Computed values

| Formula | System | Functional | Remark | a$_{iso}$(⁷³Ge) [MHz] | ⁷³Ge anisotropic hf coupling A$_{aniso}$ (A∥ = A$_{iso}$ + 2A_aniso) [MHz] |
|---|---|---|---|---|---|
| α-germanium | complex of a vacancy and interstitial H ($\mathrm{Vac_{Ge}}$–$\mathrm{H_{i}}$), at the measured lattice, charge -2, spin 1/2, about Cs symmetry, nucleus: Ge with 4 Ge at 2.45 to 2.49 Å, 4.31 Å from the atom with the most spin, mean of 2 alike | r²SCAN on HSE06 geometries | probably depends on the cell's size; sensitive to the k-mesh; the isotropic part lacks core polarization | -9.74 | -2.13 |